First-principles data

According to AK13, YSc6InN8 (space group #123) has a theoretical widest band gap in the vicinity of the Fermi level of 0.941 eV and a theoretical energy gap between occupied and unoccupied states of 0.941 eV.
According to hybrid DFT (HSE06), a neutral Kr interstitial defect in AgCd2AlSe4 (space group #121) (32-site supercell) has a theoretical widest band gap in the vicinity of the Fermi level of 1.358 eV and a theoretical energy gap between occupied and unoccupied states of 1.358 eV.
According to hybrid DFT (HSE06), GaAl5N6 (space group #38) has a theoretical widest band gap in the vicinity of the Fermi level of 4.207 eV and a theoretical energy gap between occupied and unoccupied states of 4.207 eV.
According to hybrid DFT (HSE06), Bi-site Ge (14-fold site) in Sr8Bi4OF2 (space group #139) (on 1 of 8 sublattice sites) (remark: doubtful: a missing or small moment may come from starting with too little spin, or none) has a theoretical widest band gap in the vicinity of the Fermi level of 1.139 eV, a total magnetic moment per cell of 0.000 μB and a maximum atom-resolved spin moment of 0.000 μB.
At the DFT-PBEsol level, a neutral vanadium monovacancy in α-PbBiVO5 (32-site supercell) (remark: doubtful) shows a theoretical widest band gap in the vicinity of the Fermi level of 0.808 eV.
According to mBJ, La3SeO3 (space group #148) has a theoretical widest band gap in the vicinity of the Fermi level of 2.678 eV and a theoretical energy gap between occupied and unoccupied states of 0.807 eV.
According to hybrid DFT (HSE06), a neutral Mn vacancy in BaMg2MnSe4 (space group P21/m) (32-atom cell) (remark: doubtful: the moment doesn't fit the electron count, so bands are partly filled on this k-mesh) has a theoretical widest band gap in the vicinity of the Fermi level of 1.922 eV, a theoretical energy gap between occupied and unoccupied states of 0.000 eV, a total magnetic moment per cell of 4 μB and a maximum atom-resolved spin moment of 4.197 μB.
At the rev-vdW-DF2 level, N substituting for O (site 4 of 4) in C2HO2 (space group P21/m) (1 in 16) (remark: doubtful: the moment doesn't fit the electron count, so bands are partly filled on this k-mesh) shows a theoretical widest band gap in the vicinity of the Fermi level of 2.355 eV and a theoretical energy gap between occupied and unoccupied states of 0.000 eV.
At the TASK level, S-site Te (site 2 of 5) in KB3S5 (space group #1) (on 1 of 20 sublattice sites) shows a theoretical widest band gap in the vicinity of the Fermi level of 2.862 eV and a theoretical energy gap between occupied and unoccupied states of 2.862 eV.
Experiment gives GaP0.75As0.25 (alloy, F-43m) a band gap of 2.12 eV (300 K, indirect, single-crystal epitaxial film, optical measurement). According to hybrid DFT (HSE06), Ga-site Al (site 1 of 4) in Ga4P3As (space group #6) (on 1 of 16 sublattice sites) has a theoretical widest band gap in the vicinity of the Fermi level of 1.169 eV and a theoretical energy gap between occupied and unoccupied states of 1.169 eV.
At the DFT (LDA) level, neutral Te on the Cd site (site 3 of 3) in Cd5ZnSe5Te (space group #143) (36-site supercell) (remark: doubtful) shows a theoretical widest band gap in the vicinity of the Fermi level of 0.346 eV.
According to DFT (r2SCAN), MoGe11N16 (space group #10) (remark: doubtful) has a theoretical widest band gap in the vicinity of the Fermi level of 0.357 eV.
According to r²SCAN+rVV10, O-site N (next to 1 V) in TaV3O10 (space group #115) (doped with 10% nitrogen) has a theoretical widest band gap in the vicinity of the Fermi level of 0.233 eV and a theoretical energy gap between occupied and unoccupied states of 0.073 eV.
According to hybrid DFT (HSE06), a neutral Li interstitial defect in NaYO2 (sodium yttrium oxide) (space group #15) (32-site supercell) has a theoretical widest band gap in the vicinity of the Fermi level of 5.808 eV and a theoretical energy gap between occupied and unoccupied states of 0.000 eV.
At the hybrid DFT (HSE06) level, Mg3Pb5S7Se (space group #8) shows a theoretical widest band gap in the vicinity of the Fermi level of 0.451 eV and a theoretical energy gap between occupied and unoccupied states of 0.451 eV.
At the hybrid DFT (HSE06) level, S-site I (next to 4 Cd) in Cd3Hg2ZnS6 (space group #156) (on 1 of 18 sublattice sites) shows a theoretical widest band gap in the vicinity of the Fermi level of 0.984 eV and a theoretical energy gap between occupied and unoccupied states of 0.000 eV.
Measurements on undoped Bi2Ti4O11 (monoclinic, C2/c) find an optical gap of 3.24 eV (powder, UV-Vis diffuse reflectance). According to hybrid DFT (HSE06), S substituting for O (site 5 of 6) in Bi2Ti4O11 (space group P-1) (1 in 22) has a theoretical widest band gap in the vicinity of the Fermi level of 3.506 eV and a theoretical energy gap between occupied and unoccupied states of 3.506 eV.
At the DFT (r2SCAN) level, At-site Te (site 1 of 2) in LaFAt2 (space group #160) (on 1 of 14 sublattice sites) shows a theoretical widest band gap in the vicinity of the Fermi level of 2.042 eV and a theoretical energy gap between occupied and unoccupied states of 0.000 eV.
According to DFT-PBEsol, In-site Ge in Li2InAlSe4 (space group #121) (on 1 of 4 sublattice sites) has a theoretical widest band gap in the vicinity of the Fermi level of 0.551 eV and a theoretical energy gap between occupied and unoccupied states of 0.000 eV.
At the CAM-B3LYP level, neutral Pb on the Zn site in Pb3Zn2S5 (space group #12) (30-site supercell) shows a theoretical widest band gap in the vicinity of the Fermi level of 4.139 eV and a theoretical energy gap between occupied and unoccupied states of 4.139 eV.
According to hybrid DFT (HSE06), O-site S (next to 4 Al) in calcium titanate-type magnesium aluminium oxide (doped with 6.25% sulfur) has a theoretical widest band gap in the vicinity of the Fermi level of 5.455 eV and a theoretical energy gap between occupied and unoccupied states of 5.455 eV.
At the HSEsol level, Fe-site Co in CsFeF4 (space group #57) (doped with 12.5% cobalt) (remark: not the ground state; doubtful) shows a theoretical widest band gap in the vicinity of the Fermi level of 3.288 eV.
As measured, ZnSe (P63mc) has a band gap of 2.8 eV (wurtzite). According to DD-r²SCANH, wurtzite ZnSe (space group P63mc) has a theoretical widest band gap in the vicinity of the Fermi level of 2.974 eV and a theoretical energy gap between occupied and unoccupied states of 2.974 eV.
According to hybrid DFT (HSE06), neutral As on the P site (site 2 of 2) in In6P2AsSb3 (space group #25) (24-site supercell) has a theoretical widest band gap in the vicinity of the Fermi level of 0.310 eV and a theoretical energy gap between occupied and unoccupied states of 0.310 eV.
At the hybrid DFT (HSE06) level, Zn-site Tl (site 4 of 6) in AgZn3GaS5 (space group #1) (on 1 of 12 sublattice sites) shows a theoretical widest band gap in the vicinity of the Fermi level of 1.031 eV, a theoretical energy gap between occupied and unoccupied states of 0.660 eV, a total magnetic moment per cell of 1 μB and a maximum atom-resolved spin moment of 0.218 μB.
According to DFT (r2SCAN), a neutral O vacancy in BaSbAsO6 (space group P312) (27-atom cell) has a theoretical widest band gap in the vicinity of the Fermi level of 2.707 eV and a theoretical energy gap between occupied and unoccupied states of 2.707 eV.
At the hybrid DFT (HSE06) level, MgHgTe2 (space group #115) shows a theoretical widest band gap in the vicinity of the Fermi level of 1.415 eV and a theoretical energy gap between occupied and unoccupied states of 1.415 eV.
At the DFT-PBEsol level, BaAlSnH (space group #156) shows a theoretical widest band gap in the vicinity of the Fermi level of 0.714 eV and a theoretical energy gap between occupied and unoccupied states of 0.714 eV.
At the N12-SX level, a neutral Te monovacancy (site 1 of 2) in Pb3SSeTe (space group #156) (36-site supercell) shows a theoretical widest band gap in the vicinity of the Fermi level of 0.738 eV and a theoretical energy gap between occupied and unoccupied states of 0.738 eV.
At the DD-r²SCANH level, K-site Cs (9-fold site) in K3Ni2F7 (space group #139) (on 1 of 6 sublattice sites) (remark: not the ground state) shows a theoretical widest band gap in the vicinity of the Fermi level of 9.597 eV, a theoretical energy gap between occupied and unoccupied states of 9.597 eV, a total magnetic moment per cell of 8 μB and a maximum atom-resolved spin moment of 1.862 μB.
At the hybrid DFT (HSE06) level, Se-site Cl (site 1 of 2) in NaRhSe2 (space group #160) (doped with 12.5% chlorine) shows a theoretical widest band gap in the vicinity of the Fermi level of 1.188 eV and a theoretical energy gap between occupied and unoccupied states of 0.000 eV.
In the lab, Pb3O4 (P42/mbc) shows a band gap of 2.14 eV (red lead). According to hybrid DFT (HSE06), red lead (Pb3O4) has a theoretical widest band gap in the vicinity of the Fermi level of 2.094 eV and a theoretical energy gap between occupied and unoccupied states of 2.094 eV.